First-principles data

With r2SCAN molecular dynamics, we obtain for the recoil ejection of N from the surface of bare tetragonal W2N(001), of the β-Mo2N type (primary knock-on atom N in the topmost position, 5 N–W bonds to the slab, directed along the normal toward vacuum, 1.46 nm² cell, 0 K) (remark: not checked against measurements) a threshold recoil energy of 8.30 eV and a recoil-threshold to frozen-atom-removal energy ratio of 1.02.
With r2SCAN molecular dynamics, we obtain for the recoil ejection of N from the surface of N-modified Mo(100) (15.2 N nm⁻² added to the bare surface) (primary knock-on atom N in the topmost position, 3 N–Mo bonds to the slab, directed along the normal toward vacuum, 0.79 nm² cell, 0 K) (remark: this method missed its lab check on differences between elements' cohesive energies) a threshold recoil energy of 8.08 eV and a recoil-threshold to frozen-atom-removal energy ratio of 1.04.
Calculations on the recoil ejection of Ge from the surface of slab of Si0.5Ge0.5(100)-(2×1) with one H at each end of every surface dimer (outward normal recoil of Ge (3 Ge-Ge, 1 Ge-Si surface bonds, depth 2.66 Å below the top atom), cell area 1.22 nm², 0 K) with r2SCAN molecular dynamics (remark: not checked against measurements; it probably has to squeeze past another atom; a weaker kick sends it skimming sideways, and might free it in the end) yield a threshold recoil energy of 10.9 eV and a recoil-threshold to frozen-atom-removal energy ratio of 1.40.
With r2SCAN molecular dynamics, we obtain for the recoil ejection of Hf from the surface of Cl-exchanged hydroxylated monoclinic HfO2(-111) slab with 2.3 terminal and 2.3 bridging OH nm⁻² and 3.1 Cl nm⁻² in place of OH (surface-normal outward recoil, Hf with 5 Hf-O / 2 Hf-Cl bonds to the surface, 1.83 Å below the topmost atom, lateral cell 1.31 nm², 0 K) (remark: not checked against measurements; may be off, as the trajectory didn't conserve energy well; it passes close to another atom) a recoil threshold Eth, Hf removed as HfCl2O of 19.8 eV.
With r2SCAN molecular dynamics, we obtain for the recoil ejection of I from the surface of Si(100)-(2×1):H surface (one H per dimer atom) after substitution of I for H at 0.8 sites/nm² (momentum imparted along the outward normal to the topmost atom, I, held to the surface by 1 I-Si bond, 1.18 nm² surface cell at 0 K) (remark: this method missed its lab check on differences between elements' cohesive energies) a threshold recoil energy of 4.14 eV and a recoil-threshold to frozen-atom-removal energy ratio of 1.35.
With r2SCAN molecular dynamics, we obtain for the recoil ejection of P from the surface of clean InP(110) surface (P atom held by 3 P-In bonds to the surface, 0.01 Å below the outermost atom, recoil direction 50° from the outward normal with random open azimuth, 1.47 nm² cell, 0 K) (remark: not checked against measurements; it probably has to squeeze past another atom) a threshold recoil energy of 6.79 eV and a recoil-threshold to frozen-atom-removal energy ratio of 1.25.
Calculations on the recoil ejection of ZnCl from the surface of OH-terminated a-InGaZnO4, reconstructed, then dosed with HCl at 5.2 nm⁻² (ZnCl pushed outward along the surface normal as a whole, 1 Zn-O and 2 Zn-Cl bonds to the substrate, Zn 1.47 Å under the highest atom, 1.16 nm² surface cell, 0 K) with r2SCAN molecular dynamics (remark: not checked against measurements; may be off, as the trajectory didn't conserve energy well; a learned potential made the glass; the threshold for a recoil of one of its atoms alone could be quite different) yield a recoil threshold Eth, Zn removed as ZnCl2 of 4.11 eV.
Calculations on the recoil ejection of TiF4 from the surface of TiN(100) slab, bare before N was replaced by 3 F at 2.8 per nm² (kick along the outward normal to the entire TiF4 group with the ligands it shares with neighbours, 1 Ti–N and 4 F–Ti surface bonds, Ti 0.20 Å beneath the top atom, cell area 0.71 nm², 0 K) with r2SCAN molecular dynamics (remark: not checked against measurements; the threshold for a recoil of one of its atoms alone could be quite different) yield a threshold recoil energy of 8.79 eV and a recoil-threshold to frozen-atom-removal energy ratio of 1.07.
With r2SCAN molecular dynamics, we obtain for the recoil ejection of H from the surface of hydroxylated α-Al2O3(0001) with bridging OH at 15.3 per nm² (momentum imparted along the outward normal to the topmost atom, H, held to the surface by 1 H-O bond, 1.37 nm² surface cell at 0 K) (remark: not checked against measurements) a threshold recoil energy of 5.18 eV and a recoil-threshold to frozen-atom-removal energy ratio of 1.03.
With r2SCAN molecular dynamics, we obtain for the recoil ejection of Sb from the surface of clean GaSb(110) surface (primary knock-on atom Sb in the topmost position, 3 Sb–Ga bonds to the slab, directed along the normal toward vacuum, 1.58 nm² cell, 0 K) (remark: not checked against measurements) a threshold recoil energy of 7.71 eV and a recoil-threshold to frozen-atom-removal energy ratio of 1.50.
With r2SCAN molecular dynamics, we obtain for the recoil ejection of O from the surface of fluorinated bixbyite In2O3(111), with 10.1 F per nm² (kick along the outward normal to the O atom, which has 3 O-In bonds to the surface and lies 1.27 Å below the highest atom, 1.78 nm² cell at 0 K) (remark: not checked against measurements) a threshold recoil energy of 7.01 eV and a recoil-threshold to frozen-atom-removal energy ratio of 1.08.
With r2SCAN molecular dynamics, we obtain for the recoil ejection of Cl from the surface of initially bare cubic TaN(100), then modified (added Cl: 2.6 per nm²) (kick along the outward normal to the Cl atom, which has 1 Cl-Ta bond to the surface and is outermost, 0.77 nm² cell at 0 K) (remark: not checked against measurements; the fragment may still share charge with the slab where its flight was stopped) a threshold recoil energy of 4.50 eV and a recoil-threshold to frozen-atom-removal energy ratio of 0.98.
Calculations on the recoil ejection of F from the surface of F-modified Al(110) (26.7 F nm⁻² added to the bare surface) (primary knock-on atom F in the topmost position, 2 F–Al bonds to the slab, directed along the normal toward vacuum, 0.90 nm² cell, 0 K) with r2SCAN molecular dynamics (remark: this method missed its lab check on differences between elements' cohesive energies; the fragment may still share charge with the slab where its flight was stopped) yield a threshold recoil energy of 9.02 eV and a recoil-threshold to frozen-atom-removal energy ratio of 1.15.
Calculations on the recoil ejection of Ga from the surface of clean GaAs(110) surface (Ga atom held by 3 Ga-As bonds to the surface, 0.66 Å below the outermost atom, recoil direction 25° from the outward normal with random open azimuth, 1.35 nm² cell, 0 K) with r2SCAN molecular dynamics (remark: not checked against measurements; it probably has to squeeze past another atom) yield a threshold recoil energy of 6.40 eV and a recoil-threshold to frozen-atom-removal energy ratio of 1.11.
With r2SCAN molecular dynamics, we obtain for the recoil ejection of H from the surface of H-terminated Ge(100)-(2×1) (one H per dimer atom) (kick 50° from the outward normal at a random open azimuth to the outermost H, which has 1 H-Ge bond to the surface, 1.28 nm² cell at 0 K) (remark: this method missed its lab check on differences between elements' cohesive energies; a weaker kick sends it skimming sideways, and might free it in the end) a threshold recoil energy of 3.72 eV and a recoil-threshold to frozen-atom-removal energy ratio of 1.18.
Calculations on the recoil ejection of Zr from the surface of hydroxylated monoclinic ZrO2(-111), with 4.5 bridging OH per nm² (kick along the outward normal to the Zr atom, which has 6 Zr-O bonds to the surface and lies 2.05 Å below the highest atom, 1.33 nm² cell at 0 K) with r2SCAN molecular dynamics (remark: not checked against measurements; may be off, as the trajectory didn't conserve energy well; the free atom's calculated spin isn't the real one's; a weaker kick sends it skimming sideways, and might free it in the end) yield a recoil threshold Eth, Zr removed as ZrO2 of 22.0 eV.